Computed values

At the MS2 level, SrVSbO6 (space group Cm) (remark: doubtful: the cell and its end members may not have kept one structure) shows an energy of mixing from SrV2O6 and SrSb2O6 in the C2/m structure of 23.81 meV/atom.